Calculated properties

Q: What does HSE06 ΔSCF on r2SCAN+rVV10 geometries give for an O atom (in C11H20O2; bonded to H and C; donating an H bond to O) of reacted 2,2,6,6-tetramethyl-3,5-heptanedione (enol) (turned into C12H23O2 (with CH3 from the slab, on Si)) on a-SiO2 terminated by OSi(CH3)3 (2.1 nm⁻²) and OH (2.1 nm⁻²) (0.69 nm⁻² coverage) (remark: its lab check passed, but had no case like this; one small patch, and a learned potential made the glass; the surface is metastable, as it has a lower form; other products may be lower)?
A: The core-level O 1s binding energy (from the vacuum level of the adsorbate-free surface, calibrated to one measured line) is 537.38 eV and the core-level O 1s binding-energy shift (relative to the substrate's own line) is -0.16 eV.

Q: What does r²SCAN give for C_{O} in polar orthorhombic hafnium dioxide (Pca21, #29) (4-fold Hf-coordinated O site, mean distance 2.18 Å, total magnetic moment 0 μB for q = +2 and 1 μB for q = +1, metastable configuration for q = +1) (remark: it has rearranged away from the named sites; such values missed their lab check)?
A: The emission width at 0 K (hole capture at charge +1) is 0.49 eV.